DFT results

We ran DD-PBE0 on HSE06 geometries on a defect pair of a N vacancy defect and an Y substitutional on Al in AlN (charge 0, spin 1/2, about Cs symmetry, nucleus: Al with 4 N at 1.88 to 1.93 Å, 4.78 Å from the atom with the most spin) (remark: the isotropic part lacks core polarization) and found that its a_iso(²⁷Al) is 9.74 MHz and its ²⁷Al dipolar hyperfine coupling b (A_∥ = a_iso + 2b) is 1.05 MHz.